{"compound": "CsNdHgSe3", "space_group": "Cmcm", "method": "r2SCAN+rVV10", "remark": "4f moments left out", "net magnetic moment [μB/atom]": 0.00}
{"compound": "Bi4As2Se3", "space_group": "P-3m1, trigonal", "method": "DFT-r2SCAN", "density [g/cm³]": 7.60, "energy above competing phases [meV/atom]": 24, "cohesive energy [eV/atom]": 2.72, "states at Fermi level [per eV per atom]": 0.09}
{"compound": "Bi5S7", "space_group": "C2/m, monoclinic", "method": "DFT-r2SCAN", "contrast of the reflectance between polarisations at 633 nm [points]": 7, "mean ε2 of the transitions between bands from 800 to 2500 nm": 7.5, "mean absorption of a small sphere in water from 700 to 1350 nm [μm² per μm³]": 5.4, "mean absorption of a small sphere in water from 400 to 700 nm [μm² per μm³]": 5.0}
{"compound": "Cd5OS4", "space_group": "I-4m2, tetragonal", "method": "derived from AMSET without the carriers' screening of phonons (r2SCAN's bands fitted to HSE06's, with spin-orbit coupling), and from the phonons' Boltzmann equation (r2SCAN)", "peak figure of merit with electrons at 900 K for the lattice scaled from 300 K": 0.192}
{"compound": "K2CrO3", "space_group": "Cmc21", "method": "r2SCAN+U", "formation energy [eV/atom]": -1.99}
{"compound": "NbICl3", "space_group": "Immm, orthorhombic", "method": "r2SCAN+rVV10", "formation energy [eV/atom]": -1.36}
{"compound": "(110)-oriented CdAg2SiSe3S surface", "space_group": "Pmn21, orthorhombic", "method": "DFT-r2SCAN", "surface energy [J/m2]": 0.23}
{"compound": "potassium orthotungstate", "space_group": "C2/m, monoclinic", "method": "DFT-r2SCAN", "electronic permittivity by r2SCAN": 2.58}
{"compound": "(101)-oriented Ag4TeS5 surface", "space_group": "I4/m, tetragonal", "method": "DFT-r2SCAN", "surface energy [J/m2]": 0.37}
{"compound": "(110)-oriented chalcopyrite silver aluminum ditelluride surface", "method": "DFT-r2SCAN", "surface energy [J/m2]": 0.32}
{"compound": "MnNaCl4", "space_group": "P2/c, monoclinic", "method": "r2SCAN+rVV10", "volume [Å³/atom]": 22.9}
{"compound": "AlHg2CuS4", "space_group": "I-42m, tetragonal", "system": "temperature: 300", "method": "r2SCAN+rVV10", "lattice thermal conductivity in its best direction at 300 K by the Boltzmann equation in r2SCAN [W/(m K)]": 1.03, "mean lattice thermal conductivity with one isotope of each element at 300 K by the Boltzmann equation in r2SCAN [W/(m K)]": 0.86, "share of the heat-carrying phonons' scattering that is by four-phonon collisions at 300 K by the Boltzmann equation in r2SCAN [%]": 35.7, "free path beyond which half of the heat is carried at 300 K by the Boltzmann equation in r2SCAN [nm]": 4.2, "lattice thermal conductivity along a at 300 K by the Boltzmann equation in r2SCAN [W/(m K)]": 1.03, "lattice thermal conductivity along b at 300 K by the Boltzmann equation in r2SCAN [W/(m K)]": 1.03}
{"compound": "Pt3Cu3S8", "space_group": "R-3m, rhombohedral", "method": "DFT-r2SCAN", "volume [Å³/atom]": 18.1}
{"compound": "BiCa2F", "space_group": "P21/c, monoclinic", "method": "r2SCAN+rVV10", "shear modulus [GPa]": 25, "Young's modulus [GPa]": 63}
{"compound": "RhNi3Si4", "space_group": "Pm, monoclinic", "method": "DFT-r2SCAN", "phonon-limited resistivity at 300 K [μΩ cm]": 37.5}
{"compound": "In2SbAs", "space_group": "P-4m2, tetragonal", "method": "Boltzmann equation in r2SCAN+rVV10", "share of the lattice thermal conductivity that is tunnelling between modes at 300 K by the Boltzmann equation in r2SCAN [%]": 0.00, "mean width of the phonons, as a share of their frequency, at 300 K by the Boltzmann equation in r2SCAN [%]": 1.10}
{"compound": "ScAsS", "space_group": "Pnma", "method": "r2SCAN+rVV10", "density [g/cm³]": 4.67, "energy above competing phases [meV/atom]": 27, "cohesive energy [eV/atom]": 5.01, "states at Fermi level [per eV per atom]": 0.01}
{"compound": "CaCu2Sc2O6", "space_group": "C2/m", "method": "r2SCAN+U with the gap of HSE06, with independent particles", "film's extinction coefficient k at 193 nm": 0.65, "film's refractive index n at 193 nm": 2.49}
{"compound": "Ca2Sr2As2O", "space_group": "I4/mmm, tetragonal", "method": "QSGW with the vertex", "band gap by QSGW with the vertex [eV]": 2.53, "least direct gap by QSGW with the vertex [eV]": 2.56}
{"compound": "Pd3La2Si", "space_group": "Pmm2, orthorhombic", "method": "DFT-r2SCAN", "phonon-limited resistivity at 300 K along the best direction in r2SCAN, with any correction for spin-orbit coupling [μΩ cm]": 56.54}
{"compound": "In8Mg", "space_group": "I4/mmm, tetragonal", "method": "r2SCAN, for the best-conducting or the mean polarisation", "energy of the lowest plasmon for the best-conducting or the mean polarisation [eV]": 11.06}
{"compound": "SnSr2", "space_group": "Pnma, orthorhombic", "method": "DFT-HSE06", "theoretical least direct gap [eV]": 0.58, "theoretical band gap with spin-orbit coupling [eV]": 0.55, "density [g/cm³]": 4.23, "energy above competing phases [meV/atom]": -60, "observed": "density = 4.29 g/cm³ (NiSiTi type, X-ray diffraction)"}
{"compound": "(310)-oriented Fe5B2 surface", "space_group": "C2/c, monoclinic", "method": "r2SCAN+rVV10", "work function [eV]": 4.62}
{"compound": "Ta3Nd2Si4", "space_group": "P21/c, monoclinic", "method": "DFT-r2SCAN", "phonon-limited resistivity at 300 K [μΩ cm]": 69.7}
{"compound": "LiSc3Ru2", "space_group": "P-3m1", "method": "DFT-r2SCAN", "bulk modulus [GPa]": 105}
{"compound": "La5Ir2O12", "space_group": "C2/m", "method": "time-dependent r2SCAN", "main peak of electron energy loss by TDDFT [eV]": 31.2}
{"compound": "RuSbS", "space_group": "P21/c", "method": "PBEsol, with HSE06's band energies", "acoustic phonons' share of the electrons' resistance, to the nearest 5% [%]": 10, "momentum relaxation time of electrons [fs]": 21, "electron mobility from full matrix elements, along the best axis [cm²/(V s)]": 30, "size of the Seebeck coefficient with 10¹⁸ electrons per cm³, by that model [μV/K]": 530, "electrons' density-of-states mass on HSE06's bands [mₑ]": 2.07, "momentum relaxation time of holes [fs]": 59}
{"compound": "In3LiP2S2", "space_group": "Fmm2, orthorhombic", "method": "DFT-r2SCAN", "density [g/cm³]": 4.05, "cohesive energy [eV/atom]": 3.35}
{"compound": "Cr(BF4)F", "space_group": "C2/c", "method": "r2SCAN+U", "remark": "the magnetic order is undecided", "largest atomic moment [μB]": 3.10, "magnetisation [T]": 0.49, "lead of parallel spins over the best other order [meV per magnetic atom]": 0.0}
{"compound": "ScTi4N5", "space_group": "R-3m", "system": "spin-orbit: if heavy", "method": "isotropic Eliashberg theory in r2SCAN", "superconducting temperature by isotropic Eliashberg theory [K]": 8.5}
{"compound": "NdCuO2", "space_group": "R-3m", "system": "temperature: 300", "method": "DFT-HSE06", "lattice thermal conductivity along c at 300 K by the Boltzmann equation in HSE06 [W/(m K)]": 21.28}
{"compound": "ZrMo2O8", "space_group": "P-31c", "method": "DFT-HSE06", "theoretical band gap [eV]": 4.49}